Compound; Symmetry; Theory; Result
Tl3TaSe2S2; No. 42; r2SCAN with spin-orbit coupling; "valence-band-edge spin splitting calculated with r²SCAN 13 meV; r²SCAN linear spin-splitting constant α_VBM 0.40 eV Å; Rashba-like share of the spin pattern at the top of the valence band (r2SCAN meta-GGA) 62 %; fraction of the valence-band-edge spin texture along a single axis (r2SCAN) 99 %; overall uniaxial spin fraction at the valence band maximum in r²SCAN 99 %"
SrHgS2; No. 166; r2SCAN with spin-orbit coupling; "valence-band-edge spin splitting calculated with r²SCAN 0.000 meV; r²SCAN linear spin-splitting constant α_VBM 0.00 eV Å; Rashba-like share of the spin pattern at the top of the valence band (r2SCAN meta-GGA) 0.00 %; CBM spin splitting (r2SCAN) 0.000 meV; r²SCAN linear spin-splitting constant α_CBM 0.00 eV Å"
LiNbO2; P63/mmc; r2SCAN with spin-orbit coupling; "valence-band-edge spin splitting calculated with r²SCAN 0.000 meV; r²SCAN linear spin-splitting constant α_VBM 0.00 eV Å; Rashba-like share of the spin pattern at the top of the valence band (r2SCAN meta-GGA) 0.00 %; CBM spin splitting (r2SCAN) 0.000 meV; r²SCAN linear spin-splitting constant α_CBM 0.00 eV Å"
WMo3Se8; P-6m2; r2SCAN with spin-orbit coupling; "valence-band-edge spin splitting calculated with r²SCAN 0.000 meV; r²SCAN linear spin-splitting constant α_VBM 0.00 eV Å; Rashba-like share of the spin pattern at the top of the valence band (r2SCAN meta-GGA) 0.00 %; CBM spin splitting (r2SCAN) 17 meV; valley splitting energy at the top of the valence band with the r2SCAN meta-GGA 0.000 meV"
Ag3BiSe3; No. 161; r2SCAN with spin-orbit coupling; "valence-band-edge spin splitting calculated with r²SCAN 5 meV; r²SCAN linear spin-splitting constant α_VBM 0.24 eV Å; Rashba-like share of the spin pattern at the top of the valence band (r2SCAN meta-GGA) 100 %; fraction of the valence-band-edge spin texture along a single axis (r2SCAN) 50 %; overall uniaxial spin fraction at the valence band maximum in r²SCAN 50 %"
Zn2Sn2Sb3P; No. 5; r2SCAN with spin-orbit coupling; "valence-band-edge spin splitting calculated with r²SCAN 59 meV; r²SCAN linear spin-splitting constant α_VBM 4.12 eV Å; Rashba-like share of the spin pattern at the top of the valence band (r2SCAN meta-GGA) 55 %; fraction of the valence-band-edge spin texture along a single axis (r2SCAN) 99 %; overall uniaxial spin fraction at the valence band maximum in r²SCAN 92 %"
Pb6SiO8; No. 216; r2SCAN with spin-orbit coupling; "valence-band-edge spin splitting calculated with r²SCAN 9 meV; r²SCAN linear spin-splitting constant α_VBM 0.13 eV Å; Rashba-like share of the spin pattern at the top of the valence band (r2SCAN meta-GGA) 0.00 %; fraction of the valence-band-edge spin texture along a single axis (r2SCAN) 50 %; overall uniaxial spin fraction at the valence band maximum in r²SCAN 33 %"
Mg3HgCd8Te12; No. 1; r2SCAN with spin-orbit coupling; "valence-band-edge spin splitting calculated with r²SCAN 0.000 meV; r²SCAN linear spin-splitting constant α_VBM 0.03 eV Å; Rashba-like share of the spin pattern at the top of the valence band (r2SCAN meta-GGA) 0.00 %; CBM spin splitting (r2SCAN) 0.000 meV; r²SCAN linear spin-splitting constant α_CBM 0.06 eV Å"
CdBe4Te5; No. 119; r2SCAN with spin-orbit coupling; "valence-band-edge spin splitting calculated with r²SCAN 0.000 meV; r²SCAN linear spin-splitting constant α_VBM 0.12 eV Å; Rashba-like share of the spin pattern at the top of the valence band (r2SCAN meta-GGA) 0.00 %; CBM spin splitting (r2SCAN) 0.000 meV; r²SCAN linear spin-splitting constant α_CBM 0.04 eV Å"
MgCd3Te4; No. 38; r2SCAN with spin-orbit coupling; "valence-band-edge spin splitting calculated with r²SCAN 0.000 meV; r²SCAN linear spin-splitting constant α_VBM 0.09 eV Å; Rashba-like share of the spin pattern at the top of the valence band (r2SCAN meta-GGA) 60 %; fraction of the valence-band-edge spin texture along a single axis (r2SCAN) 99 %; overall uniaxial spin fraction at the valence band maximum in r²SCAN 95 %"
Cd5TeSe4; No. 156; r2SCAN with spin-orbit coupling; "valence-band-edge spin splitting calculated with r²SCAN 0.000 meV; r²SCAN linear spin-splitting constant α_VBM 0.00 eV Å; Rashba-like share of the spin pattern at the top of the valence band (r2SCAN meta-GGA) 0.00 %; CBM spin splitting (r2SCAN) 0.000 meV; r²SCAN linear spin-splitting constant α_CBM 0.01 eV Å"
BaTe3; No. 113; r2SCAN with spin-orbit coupling; "valence-band-edge spin splitting calculated with r²SCAN 0.000 meV; r²SCAN linear spin-splitting constant α_VBM 0.05 eV Å; Rashba-like share of the spin pattern at the top of the valence band (r2SCAN meta-GGA) 0.00 %; CBM spin splitting (r2SCAN) 21 meV; valley splitting energy at the top of the valence band with the r2SCAN meta-GGA 0.000 meV"